| compound | symmetry | system | functional | remark | result |
|---|---|---|---|---|---|
| Ba2AuO2F | R-3m, No. 166 | - | DFT-PBEsol | - | lowest optical-branch frequency at the BZ center (negative for an imaginary mode) 44.86 cm⁻¹; relative permittivity εr (electronic contribution, averaged over directions) 3.765; n_avg (long-wavelength limit, mean over directions) 1.940; Δn (ne − no) -0.055 |
| Ta2BeNb3 | R-3m | - | DFT-HSE06 | - | lowest optical-branch frequency at the BZ center (negative for an imaginary mode) -83.21 cm⁻¹ |
| CuAl2-type Ta2Ni | - | -2% biaxial strain in the (100) plane | DFT-PBEsol | - | lowest optical-branch frequency at the BZ center (negative for an imaginary mode) 85.05 cm⁻¹ |
| TiPt2S2Se4 | P3m1, No. 156 | -0.5% biaxial strain in the (0001) plane | GFN1-xTB (tight binding) | doubtful: it relaxed to a cell whose proportions differ from the given one's by over 8% | lowest optical-branch frequency at the BZ center (negative for an imaginary mode) -45.77 cm⁻¹ |
| TiNi2 | Fd-3m | - | PET-OMAD-S (machine-learned potential) | - | lowest optical-branch frequency at the BZ center (negative for an imaginary mode) 35.44 cm⁻¹ |
| Ti4Bi2Sb5As | Amm2, No. 38 | - | DFT-r2SCAN | - | lowest optical-branch frequency at the BZ center (negative for an imaginary mode) 60.74 cm⁻¹ |
| LiMgPtSb | F-43m | - | DFT-r2SCAN | - | lowest optical-branch frequency at the BZ center (negative for an imaginary mode) 82.06 cm⁻¹ |
| LiSePS | Pm, No. 6 | - | vdW-DF2 | - | lowest optical-branch frequency at the BZ center (negative for an imaginary mode) 101.3 cm⁻¹ |